rev-vdW-DF2 predicts that the surface reaction Al(N(CH₃)₂)3(ads) + ScI₃(ads) → Al(N(CH₃)₂)3I(ads) + ScI₂(ads) on Al/Sc-terminated Al₃Sc(111) has a transition-state Sc–I bond length for the bond being broken of 4.82 Å, a d(Al–I) at the transition state for the incipient bond of 3.04 Å, a transition-state imaginary-mode wavenumber with immobile slab atoms, sign dropped of 31 cm⁻¹, a Q_ads^TS (Bader, net) of -0.92 e and an E_ZPE(TS) − E_ZPE(IS) of 0.03 eV.